Simulation summary

According to DFT-LDA, LaScNi2Ga2 [P-3m1] (on the lattice of LaScNi2Sn2) (remark: doubtful: a control may not isolate what it is meant to, or may not be quite as described) has a density of states within about 0.2 eV of the Fermi level of 0.874 states/eV per atom.

According to DFT (PBEsol), WV2S2Se4 [Cm] (on the lattice of WMo2S2Se4) has a net moment of 0.1 μB/atom.

At the DFT (PBEsol) level, Ta3Mo4 [R3m] shows a bulk modulus of 251 GPa.

At the AK13 level, ZnGa2STe2Se [P1] (under biaxial strain of +1.6% in the (100) plane) shows a mean electronic relative permittivity of 6.548 and a long-wavelength refractive index (mean over directions) of 2.559.